DFT results

[r2SCAN+D3(BJ)] Zr2TiPdTe8, neutral Te vacancy (site 6 of 8) in a sheet, 36-atom cell: calculated energy gap between occupied and unoccupied states = 0.000 eV
[HSE06] Pt3Sb2 (Ibam), (010) surface, 11.0 Å film (remark: doubtful: it includes the strain energy of another functional's geometry): surface energy γ = 0.79 J/m2
[PET-OMat-S (machine-learned potential)] VNbAs₂Te₂ (C2/c): bulk modulus B0 = 80 GPa
[HSE06] BaAuSbSe3 (P21/m), (010) surface, 6.1 Å film: ionization potential (IP) = 5.12 eV
[HSE06] TlAt (Fm-3m), (001) surface plane, 7.0 Å film (remark: doubtful: the k-points may have missed a band edge, or a crossing of bands): conduction band minimum below the vacuum level = 2.64 eV
[PBEsol] V2IrTe6 (C2/m), (010) surface, 5.9 Å film: E_vac − EF = 4.92 eV
[r2SCAN] Cu3AsS4 (P-43m), Cd substituting for As, 1 in 4: DOS within ~0.4 eV of EF = 0.442 states/eV per atom
[HSE06] La3Au2Ag3 (P-62m), (10-10) surface, 6.4 Å film: calculated E_gap = 0.00 eV
[r2SCAN] NiPtCo₂ (P4/mmm), neutral Pt-site vacancy (V(Pt)), 32-atom cell, from the pure elements: ΔEf = 2.62 eV
[PET-OMAD-S (machine-learned potential)] ordered RuGe₀.₅Si₀.₅ (P2₁): E_f = -0.51 eV atom⁻¹
[r2SCAN+SOC] VNbC (C2/m), neutral C-site vacancy (v(C)) (next to 4 Nb and 2 V), 36-atom cell, from the pure elements (remark: doubtful: it includes the strain energy of another functional's geometry): ΔEf = 2.77 eV
[r2SCAN+D3(BJ)] VNb₃TaN₅ (P3m1), neutral N-site vacancy (v(N)) (site 4 of 5), 40-atom cell: DOS within ~0.4 eV of EF = 0.188 states/eV per atom